Calculated properties

| compound | space group | theory | direct optical absorption onset E_onset at 1 μm⁻¹ [eV] | calculated energy difference ΔE (absorption onset minus band gap) [eV] | direct optical absorption onset E_onset at 10 μm⁻¹ [eV] | direct optical absorption coefficient α at λ = 589 nm [per μm] | ideal solar cell efficiency for a 0.5 μm thick absorber with direct absorption only [%] |
|---|---|---|---|---|---|---|---|
| Rb2TcCl4F2 | C2/m | r2SCAN+rVV10 shifted to the HSE06 gap | 3.34 | 0.11 | 3.69 | 0.00 | 1.3 |